First-principles data

monoclinic HfO₂ (No. 14), W replacing Hf adjacent to Al replacing Hf, charge -2, spin 3/2, about C1 symmetry, nucleus: Hf with 7 O at 2.03 to 2.27 Å, 3.12 Å from the atom with the most spin by PBEsol on HSE06 geometries → ∫(ρ↑ − ρ↓) dV over the atom's Voronoi cell 0.020 electrons
4H-SiC (P63mc), Au on Si's site, 4H polytype, charge -2, spin 1/2, on the hexagonal site of Si, about Cs symmetry, nucleus: Si with 4 C at 1.80 to 1.91 Å, 3.07 Å from the atom with the most spin, mean of 2 alike by PBEsol on HSE06 geometries → ∫(ρ↑ − ρ↓) dV over the atom's Voronoi cell 0.010 electrons